{"compound": "monoclinic (P21/c) HfO2 with Sr on 6.25% of the cation sites and compensating vacancies on 3.12% of the O sites", "system": "clamped to the polar phase's (111) plane at 0% biaxial strain, in its own lowest orientation, one quasi-random Hf30Sr2O62 cell", "method": "HSE06 on r2SCAN+rVV10 geometries", "remark": "not checked against measurements; the monoclinic phase is strongly distorted", "E_HOMO − E_HOMO(polar Pca2_1 film), anion-aligned [eV]": 0.02, "conduction-band offset relative to the polar Pca21 film (anion-aligned) [eV]": 0.05}